compound; symmetry; system; theory; remark; result; expt.
HfPtSe₄; C2/m; -2.4% biaxial strain in the (100) plane; r2SCAN+D3(BJ); -; "density of states within about 0.2 eV of the Fermi energy 0.066 states/eV per atom; strain-induced change in total energy 11.74 meV per atom; half-trace of the in-plane stress tensor (compression negative) -3.277 GPa"; -
TaNb₂C₃; Immm; +0.5% biaxial strain in the (001) plane; PBEsol; -; "density of states within about 0.2 eV of the Fermi energy 0.332 states/eV per atom; strain-induced change in total energy 1.293 meV per atom; half-trace of the in-plane stress tensor (compression negative) 3.408 GPa"; -
HAsTe3; R-3; at 0.5 GPa; PBE+D4; -; density of states within about 0.2 eV of the Fermi energy 0.456 states/eV per atom; -
AlVN₂H; P6̄m2; +1% biaxial strain in the (0001) plane; PBEsol; -; "density of states within about 0.2 eV of the Fermi energy 0.249 states/eV per atom; spin polarization ratio near the Fermi energy -40.10 %; largest atomic spin magnetic moment 0.700 μ_B; strain-induced change in total energy 2.303 meV per atom; half-trace of the in-plane stress tensor (compression negative) 4.443 GPa"; -
TiNbSi₄; F222; -; PBE; -; density of states within about 0.2 eV of the Fermi energy 0.254 states/eV per atom; -
In₂O (indium suboxide); Pn3̄m; -; r2SCAN+D3(BJ); -; density of states within about 0.2 eV of the Fermi energy 0.413 states/eV per atom; -
BiNbSe₄; Cmmm; -; r²SCAN; doubtful; density of states within about 0.2 eV of the Fermi energy 0.215 states/eV per atom; -
TaMo; Cmmm; +2.25% biaxial strain in the (100) plane, other dimensions held; PBE+SOC; -; "density of states within about 0.2 eV of the Fermi energy 0.781 states/eV per atom; ⟨v_F⟩ 6.030 10⁵ m/s"; -
Si₅C₄Ge; P3m1; at 12 GPa; PBEsol; doubtful: the cell's symmetry or starting geometry may have kept it from a lower structure; density of states within about 0.2 eV of the Fermi energy 0.172 states/eV per atom; -
Ag₂Cu₂Al; R3m; +2.4% uniaxial strain along [0001]; PBE; doubtful: the k-mesh, or the interpolation on it, may be too coarse; density of states within about 0.2 eV of the Fermi energy 0.293 states/eV per atom; -
Ag2PdH4; I4/mmm; -; PBEsol; -; density of states within about 0.2 eV of the Fermi energy 0.059 states/eV per atom; -
Pt (platinum); Fm3̄m; -; r²SCAN; -; "density of states within about 0.2 eV of the Fermi energy 1.748 states/eV per atom; ⟨v_F⟩ 4.362 10⁵ m/s; G_Hill 48.91 GPa; Young's modulus (Voigt–Reuss–Hill average) 138.5 GPa; second-order elastic constant C11 329.8 GPa; second-order elastic constant C12 244.9 GPa"; shear modulus 61 GPa (fcc, commercial purity), Young's modulus 170 GPa (polycrystal, wire), C11 346.7 GPa (cubic, single crystal), C12 250.7 GPa (single crystal, 300 K)
HfZrTi₂N₄; Cm; -1.5% uniaxial strain along [010]; PBE; -; density of states within about 0.2 eV of the Fermi energy 0.383 states/eV per atom; -
C15 ScAl₂; Fd3̄m; -; LDA; -; "density of states within about 0.2 eV of the Fermi energy 0.593 states/eV per atom; G_Hill 79.82 GPa; Young's modulus (Voigt–Reuss–Hill average) 188.5 GPa; second-order elastic constant C11 213.8 GPa; second-order elastic constant C12 40.63 GPa; second-order elastic constant C44 75.60 GPa"; -
Nb2Cd3P4; P-43m; -; MS2; -; density of states within about 0.2 eV of the Fermi energy 0.639 states/eV per atom; -
Pd₆GeSi₂; P6̄2m; -; PBEsol; -; density of states within about 0.2 eV of the Fermi energy 0.225 states/eV per atom; -